Formula; Symmetry; Functional; Remark; Calculated least direct gap [eV]
HoCdRhO4; Imma; hybrid DFT (HSE06); 4f levels left out; 1.88
monoclinic AmCuBr6; C2/m; hybrid DFT (HSE06); -; 0.79